At the DD-RSH-CAM level, neutral V_Br (5-fold site) in potassium gallium bromide (K4GaBr5) (I4) (30-atom cell) shows a calculated width of the largest electronic gap close to EF of 2.984 eV, a calculated occupied-unoccupied gap of 2.453 eV, a net spin magnetisation per cell of 1 Bohr magnetons and a largest atomic spin magnetic moment of 0.350 Bohr magnetons.
At the PBE0-1/3 level, Ti substituting for In in InAl4BAs6 (P3m1) (1 in 4) (remark: doubtful) shows a calculated width of the largest electronic gap close to EF of 0.921 eV.
At the TASK level, Co_Mg in gamma-Mg2O4Si (1 in 16) shows a calculated width of the largest electronic gap close to EF of 2.320 eV and a calculated occupied-unoccupied gap of 0.000 eV. Experiment gives undoped Mg2O4Si (forsterite, Pnma) a band gap of 8.8 eV.
At the HSE06 level, Zn_Cd (site 4 of 4) in Cd4Hg2Se5Te (P3m1) (1 in 16) shows a calculated width of the largest electronic gap close to EF of 0.401 eV and a calculated occupied-unoccupied gap of 0.401 eV.